Relaxed structures from a DFT study of C on Si's site near the interface of SiO2 on the polar faces of 4H-SiC (model 3)

They can include metastable forms and reference structures, such as a clean host or a free molecule. Learned potentials proposed many of the starting structures, and made any amorphous part.

A periodic cell (C183H16O124Si237, charge -1, net moment 1 μB), relaxed in HSE06:
560
Lattice="10.6704 11.089 0 -11.524 11.089 0 -0.2774 0.1456 26.3739" pbc="T T T"
C 4.117 4.499 0.599
C 3.267 7.494 0.587
C 3.682 15.579 0.622
C 2.846 18.565 0.589
C 1.952 2.183 0.75
C -0.973 3.016 0.736
C 1.149 5.223 0.749
C -5.591 9.638 0.689
C 5.502 9.657 0.685
C -3.495 11.874 0.686
C 7.603 11.885 0.674
C -6.498 12.613 0.704
C 4.596 12.618 0.718
C -1.398 14.1 0.745
C -4.39 14.855 0.677
C 6.699 14.857 0.687
C 0.034 0.054 0.753
C -1.807 5.97 0.795
C -4.792 6.706 0.778
C 6.309 6.716 0.763
C 0.329 8.175 0.801
C -2.587 8.978 0.821
C 8.508 8.978 0.823
C -8.687 10.41 0.836
C 2.407 10.416 0.846
C -0.393 11.144 0.765
C 1.525 13.273 0.767
C 0.721 16.308 0.76
C -2.232 17.057 0.803
C -0.097 19.261 0.8
Si -7.814 13.843 1.234
Si 0.722 3.5 1.342
Si -2.256 4.245 1.327
Si 2.861 5.746 1.262
Si -6.091 7.936 1.313
Si 5.005 7.948 1.299
Si -6.912 10.882 1.285
Si 4.181 10.89 1.297
Si -1.757 12.352 1.29
Si 9.341 12.356 1.282
Si -4.79 13.117 1.314
Si 6.305 13.12 1.319
Si 3.28 13.839 1.258
Si -2.679 15.332 1.33
Si -5.68 16.074 1.3
Si 5.411 16.069 1.317
Si 2.433 16.827 1.277
Si -0.111 6.458 1.373
Si -3.075 7.204 1.357
Si 2.025 8.662 1.381
Si -0.873 9.446 1.419
Si -3.925 10.179 1.377
Si 7.173 10.188 1.368
Si 0.294 14.586 1.355
Si -0.537 17.545 1.379
Si -3.5 18.295 1.358
Si 1.601 19.745 1.374
Si -1.299 20.536 1.414
Si -9.901 11.634 1.625
Si 1.193 11.635 1.638
C 0.742 3.5 3.231
C -2.249 4.238 3.22
C 2.88 5.733 3.173
C -3.086 7.216 3.24
C -6.094 7.94 3.208
C 5.004 7.945 3.196
C -3.935 10.16 3.247
C 7.163 10.165 3.24
C -6.932 10.886 3.199
C 4.163 10.89 3.208
C -1.799 12.364 3.211
C 9.299 12.366 3.203
C -4.8 13.111 3.201
C 6.297 13.112 3.207
C 3.29 13.85 3.181
C -7.806 13.851 3.161
C 0.315 14.587 3.244
C -2.674 15.325 3.221
C -5.669 16.07 3.19
C 5.425 16.068 3.206
C 2.453 16.819 3.188
C -3.512 18.306 3.237
C -0.104 6.46 3.254
C 2.035 8.668 3.266
C -0.925 9.426 3.293
C -0.528 17.549 3.259
C 1.611 19.754 3.262
C -1.35 20.516 3.289
C -9.913 11.632 3.413
C 1.183 11.633 3.426
Si 2.455 4.003 3.823
Si -3.527 5.475 3.845
Si 4.579 6.218 3.826
Si 6.718 8.435 3.848
Si -5.227 11.386 3.85
Si -3.09 13.598 3.842
Si 8.009 13.6 3.841
Si -6.092 14.346 3.815
Si 5.005 14.345 3.83
Si 2.027 15.091 3.84
Si -3.953 16.564 3.837
Si 4.152 17.304 3.842
Si 0.307 1.794 3.906
Si -0.538 4.737 3.862
Si 1.605 6.945 3.87
Si -1.377 7.697 3.886
Si -4.38 8.431 3.857
Si -7.359 9.169 3.866
Si 3.738 9.17 3.864
Si -2.223 10.652 3.882
Si 8.876 10.654 3.875
Si 5.87 11.388 3.853
Si -8.182 12.138 3.883
Si 2.913 12.137 3.898
Si -0.122 12.882 3.918
Si -0.964 15.826 3.868
Si 1.18 18.034 3.877
Si -1.802 18.786 3.883
Si 0.339 20.974 3.946
Si 0.762 9.886 3.954
C 2.459 4.002 5.723
C -3.523 5.476 5.739
C 4.583 6.218 5.72
C -4.381 8.428 5.749
C 6.718 8.43 5.739
C -5.227 11.383 5.741
C 5.87 11.384 5.744
C -3.092 13.601 5.737
C 8.007 13.602 5.738
C -6.085 14.346 5.712
C 5.012 14.345 5.727
C 2.032 15.09 5.74
C -3.949 16.565 5.729
C 4.157 17.306 5.737
C 0.317 1.788 5.782
C -0.53 4.741 5.752
C 1.606 6.953 5.759
C -1.383 7.696 5.773
C -7.361 9.173 5.759
C 3.735 9.175 5.756
C 0.755 9.902 5.823
C -2.234 10.647 5.772
C 8.866 10.649 5.765
C -8.198 12.134 5.766
C 2.898 12.135 5.781
C -0.112 12.876 5.795
C -0.955 15.829 5.758
C 1.182 18.04 5.767
C -1.806 18.785 5.77
C 0.332 20.989 5.817
Si -4.806 13.111 6.348
Si -5.661 16.074 6.34
Si 0.755 3.515 6.378
Si -2.235 4.243 6.362
Si 2.883 5.722 6.366
Si -0.1 6.466 6.389
Si -3.093 7.201 6.375
Si -6.087 7.938 6.38
Si 5.011 7.937 6.366
Si 2.036 8.67 6.41
Si -0.959 9.415 6.42
Si -3.947 10.149 6.379
Si 7.154 10.15 6.371
Si -6.93 10.894 6.384
Si 4.168 10.893 6.389
Si -9.915 11.641 6.401
Si 1.18 11.641 6.414
Si -1.817 12.373 6.391
Si 9.284 12.375 6.385
Si 6.295 13.112 6.356
Si -7.786 13.863 6.36
Si 3.312 13.863 6.378
Si 0.328 14.603 6.392
Si -2.664 15.332 6.357
Si 5.437 16.073 6.358
Si 2.458 16.81 6.383
Si -0.524 17.554 6.391
Si -3.519 18.29 6.364
Si 1.612 19.759 6.414
Si -1.383 20.505 6.412
C -2.224 4.248 8.241
C 2.878 5.726 8.25
C 5.008 7.934 8.249
C -4.809 13.108 8.228
C 6.293 13.109 8.236
C -7.795 13.861 8.235
C -2.654 15.336 8.235
C -5.661 16.075 8.219
C 5.436 16.074 8.242
C -3.511 18.292 8.243
C 0.76 3.514 8.26
C -0.095 6.477 8.274
C -3.087 7.204 8.255
C -6.09 7.937 8.267
C 2.029 8.675 8.293
C -0.958 9.42 8.308
C -3.948 10.141 8.267
C 7.155 10.141 8.255
C -6.94 10.893 8.262
C 4.159 10.89 8.268
C -9.921 11.642 8.29
C 1.175 11.641 8.305
C -1.814 12.368 8.264
C 9.29 12.372 8.258
C 3.305 13.861 8.257
C 0.333 14.601 8.278
C 2.456 16.812 8.27
C -0.517 17.563 8.278
C 1.607 19.764 8.3
C -1.38 20.508 8.298
Si -3.937 3.754 8.844
Si -4.371 14.841 8.827
Si 2.035 2.283 8.907
Si -0.944 3.006 8.88
Si 4.151 4.49 8.862
Si 1.175 5.237 8.901
Si -1.8 5.98 8.886
Si -4.791 6.714 8.876
Si 6.306 6.713 8.855
Si 3.303 7.441 8.909
Si -2.66 8.917 8.93
Si -5.662 9.663 8.898
Si 5.444 9.656 8.883
Si -8.642 10.404 8.92
Si 2.453 10.396 8.925
Si -0.54 11.146 8.938
Si 10.561 11.147 8.928
Si -3.524 11.873 8.868
Si 7.583 11.872 8.864
Si -6.528 12.626 8.867
Si 4.577 12.624 8.877
Si 1.613 13.369 8.927
Si -1.381 14.091 8.877
Si 3.727 15.577 8.895
Si 0.753 16.327 8.916
Si -2.226 17.067 8.877
Si 2.878 18.527 8.927
Si -0.099 19.285 8.946
Si -3.082 20.004 8.916
Si 0.326 8.195 8.95
C -3.924 3.756 10.706
C 4.145 4.495 10.738
C -4.784 6.721 10.75
C -3.536 11.866 10.74
C 7.581 11.86 10.731
C -6.544 12.631 10.745
C -4.367 14.844 10.686
C -5.209 17.807 10.726
C -0.117 0.065 10.831
C -0.931 2.997 10.758
C 1.169 5.242 10.79
C -1.782 5.986 10.765
C 3.295 7.438 10.807
C -2.652 8.91 10.84
C 5.441 9.647 10.764
C -5.674 9.665 10.787
C -8.649 10.409 10.812
C 2.448 10.395 10.82
C -0.55 11.156 10.845
C 4.568 12.62 10.758
C -9.485 13.375 10.803
C 1.618 13.374 10.831
C -1.38 14.081 10.752
C 3.722 15.576 10.785
C 0.749 16.328 10.812
C -2.208 17.071 10.757
C 2.868 18.521 10.832
C -3.07 19.993 10.822
C 0.33 8.208 10.866
C -0.093 19.298 10.861
Si -2.197 4.248 11.324
Si -5.216 4.987 11.31
Si -4.824 13.118 11.28
Si 6.299 13.11 11.283
Si -2.65 15.336 11.303
Si -5.657 16.077 11.276
Si 0.766 3.523 11.428
Si 2.869 5.701 11.421
Si -3.076 7.16 11.443
Si -6.081 7.926 11.396
Si 5.015 7.914 11.376
Si -3.957 10.146 11.395
Si 7.154 10.14 11.378
Si -6.949 10.918 11.419
Si 4.167 10.885 11.391
Si 1.174 11.642 11.443
Si -9.926 11.654 11.433
Si -1.87 12.385 11.43
Si 9.249 12.392 11.427
Si -7.785 13.889 11.435
Si 0.309 14.602 11.411
Si -3.505 18.249 11.421
Si -0.089 6.473 11.466
Si -9.051 8.698 11.49
Si 2.044 8.677 11.505
Si -0.954 9.437 11.521
Si 3.337 13.866 11.474
Si 2.447 16.789 11.476
Si -0.515 17.567 11.459
Si -1.379 20.53 11.507
C -2.117 4.25 13.142
C -5.216 4.995 13.122
C -4.868 13.111 13.091
C 6.3 13.085 13.09
C -2.627 15.349 13.123
C -5.669 16.09 13.083
C 5.002 7.856 13.246
C 7.142 10.113 13.248
C -1.449 1.34 13.337
C 2.832 5.522 13.345
C -6.081 7.904 13.267
C -3.981 10.126 13.266
C 4.183 10.871 13.27
C -6.959 10.963 13.325
C -9.934 11.681 13.306
C 1.173 11.665 13.322
C 0.278 14.606 13.288
C -3.501 18.199 13.339
C 0.94 3.583 13.353
C -0.064 6.488 13.367
C -3.069 7.113 13.363
C -9.019 8.726 13.416
C -1.94 12.401 13.353
C 3.374 13.87 13.446
C -7.899 14.032 13.4
C 2.444 16.764 13.43
C -0.491 17.579 13.375
C 2.465 4.002 13.49
C 2.081 8.659 13.458
C -0.95 9.463 13.474
C -1.374 20.555 13.46
Si -2.788 2.663 13.847
Si 4.588 6.09 13.826
Si 6.727 8.343 13.819
Si -4.362 8.358 13.84
Si -5.228 11.449 13.788
Si 5.894 11.419 13.761
Si -0.202 12.881 13.837
Si 0.305 1.838 13.88
Si -3.514 5.259 13.88
Si -6.454 6.146 13.859
Si 2.931 12.109 13.912
Si -3.285 13.764 13.85
Si -5.946 14.438 13.875
Si 5.241 14.395 13.889
Si -1.018 15.852 13.881
Si -4.002 16.367 13.854
Si -0.493 4.767 13.956
Si -1.377 7.677 14.019
Si 3.847 9.139 13.959
Si -7.259 9.197 13.971
Si -10.296 9.997 14.049
Si -2.332 10.665 13.992
Si 8.79 10.687 13.985
Si -8.261 12.233 13.955
Si 1.963 15 14.033
Si 1.227 18.088 14.025
Si -1.817 18.781 13.996
Si 1.637 6.889 14.058
Si 0.806 9.968 14.072
C -3.911 3.729 15.089
C -4.397 14.853 15.08
O 4.802 5.911 15.438
O 6.702 8.229 15.439
O 6 11.62 15.376
O -5.067 11.673 15.4
O -0.347 12.959 15.447
O 0.036 1.681 15.461
O -0.898 4.905 15.532
O -6.238 5.936 15.468
H -1.392 7.664 15.496
O -4.399 8.258 15.462
O 2.989 11.935 15.532
O -1.318 15.927 15.512
H -1.841 18.749 15.477
O 4.227 9.115 15.584
O -6.87 9.164 15.595
O -2.643 10.672 15.625
O 8.443 10.677 15.612
O -8.337 12.132 15.595
O 1.674 6.98 15.709
O -10.079 10.193 15.69
O 1.02 10.237 15.712
O 1.618 14.719 15.662
O 1.353 18.281 15.66
H -3.865 3.734 16.173
H -4.392 14.852 16.164
Si 7.092 11.081 16.435
O 1.161 3.815 16.489
Si -5.551 8.747 16.486
Si 5.551 8.708 16.471
Si -3.981 11.099 16.451
Si 0.582 13.735 16.508
Si -9.272 11.282 16.625
Si 1.973 11.255 16.588
Si 0.492 2.417 16.836
Si 4.703 6.006 17.039
Si -0.406 4.648 17.107
Si -1.004 15.981 17.095
Si 4.295 17.126 17.064
Si 1.45 17.845 17.214
Si 1.819 6.602 17.297
O 6.301 9.912 17.254
O -4.8 9.951 17.269
O 1.268 12.532 17.323
O 7.444 12.263 17.446
O 3.203 5.823 17.525
O -5.891 7.53 17.49
O 5.231 7.485 17.47
O -10.197 12.288 17.512
O -3.578 12.271 17.467
O -0.421 14.526 17.5
O 0.174 16.966 17.49
O 2.758 16.957 17.475
O -0.764 3.083 17.643
O -5.981 15.916 17.738
O 0.607 5.739 17.827
O 2.744 10.55 17.801
O -8.367 10.596 17.775
O 5.087 15.938 17.79
O -1.689 5.463 17.935
O -2.184 16.598 18.023
O 1.835 7.827 18.375
O 1.42 18.945 18.398
Si 7.188 12.742 18.941
Si -3.889 12.753 18.952
O -4.453 14.262 18.983
O 6.633 14.255 19.014
Si -5.771 15.183 19.157
Si 5.331 15.189 19.2
Si -1.428 6.247 19.317
O -0.581 7.666 19.415
Si 2.604 10.526 19.412
Si -8.493 10.555 19.389
Si -1.877 17.378 19.439
O -0.985 18.748 19.421
O -7.017 14.257 19.608
O 4.068 14.27 19.64
Si 0.924 8.201 19.675
O -4.962 11.774 19.679
O 6.094 11.779 19.677
Si 0.517 19.317 19.703
O -9.903 9.834 19.816
O 1.188 9.816 19.805
O 8.571 12.589 19.763
O -2.501 12.701 19.786
O -2.903 6.692 19.866
O -7.239 9.634 19.879
O 3.861 9.617 19.903
O -3.321 17.796 20.009
O -8.434 12.039 20.053
O 2.665 12.022 20.058
O -5.079 5.233 20.319
O -5.512 16.314 20.278
O -0.721 5.221 20.392
O -1.096 16.28 20.355
O -5.187 7.884 20.459
O 5.899 7.868 20.524
Si -4.259 6.577 20.698
Si -7.649 13.28 20.742
Si 3.442 13.267 20.756
Si -4.733 17.636 20.767
Si -6.291 8.938 20.991
Si 4.796 8.94 21.032
O 1.391 7.631 21.14
O 0.968 18.715 21.151
Si -5.225 11.693 21.285
Si 5.865 11.696 21.285
Si 8.651 12.718 21.358
Si -2.459 12.795 21.39
O -5.497 10.161 21.723
O 5.601 10.165 21.74
O -6.475 12.636 21.657
O 4.614 12.632 21.677
O 2.508 14.133 21.749
O -8.561 14.161 21.735
O -1.594 3.11 21.764
Si -0.733 4.467 21.799
O -2.104 14.297 21.821
Si -1.155 15.598 21.814
O -7.25 8.128 22.004
O 3.83 8.151 22.047
O 9.693 11.666 21.996
O -1.388 11.779 22.032
O -3.906 12.333 21.976
O 7.192 12.32 21.971
O 2.825 5.72 22.096
O 2.39 16.782 22.083
O -3.895 6.435 22.278
Si 2.483 7.295 22.278
O -4.407 17.411 22.344
Si 2.082 18.363 22.273
O 0.726 4.156 22.405
O 0.282 15.235 22.421
Si 2.319 4.27 22.6
Si 1.882 15.34 22.61
O -1.855 16.67 22.782
O -1.475 5.393 22.881
O 8.802 9.562 23.281
O -2.359 9.676 23.285
Si -2.842 6.005 23.408
Si 9.509 11.01 23.447
Si -3.27 17.041 23.418
Si -1.598 11.091 23.468
O 2.03 7.619 23.844
O 1.639 18.672 23.84
O -11.22 11.033 24.126
O -0.131 11.049 24.139
O 2.727 4.196 24.188
O -2.359 7.294 24.244
O 2.262 15.277 24.201
O -2.946 18.312 24.339
Si -3.003 8.732 24.428
Si -3.465 19.807 24.441
O -3.499 5.05 24.512
O 6.452 8.693 24.524
O 8.58 11.841 24.462
O -2.496 11.957 24.489
O -3.707 15.907 24.457
O -4.605 8.578 24.564
O -6.227 15.273 24.61
O -7.097 9.069 24.692
O 3.958 9.136 24.699
O -5.104 11.054 24.678
O 5.911 11.175 24.7
O -4.47 13.476 24.691
O 6.843 13.58 24.671
O 4.801 15.096 24.653
O 4.073 6.425 24.77
O 3.672 17.45 24.776
Si -7.9 7.697 25.048
Si 3.166 7.751 25.044
Si 3.918 4.84 25.101
Si 3.474 15.871 25.122
Si -5.682 9.636 25.212
Si 5.372 9.722 25.202
Si -3.938 12.067 25.21
Si 7.168 12.104 25.193
Si -4.765 14.953 25.195
Si 6.312 14.982 25.207
Si -10.703 11.485 25.574
Si 0.393 11.491 25.588
O 1.36 1.966 25.725
O 0.936 13.06 25.741
O -2.531 9.407 25.813
O 8.567 9.38 25.814
O -9.353 10.556 25.803
O 1.74 10.561 25.813
H -1.218 3.185 26.013
H 0.813 5.361 26.025
H 6.052 6.868 26.042
H -6.764 12.74 25.98
H 4.32 12.749 25.994
H -1.638 14.268 26.022
H 0.391 16.443 26.036
H -2.058 6.138 26.079
H -5.047 6.847 26.058
H 0.049 8.335 26.079
H -2.481 17.221 26.088
H -0.378 19.417 26.078
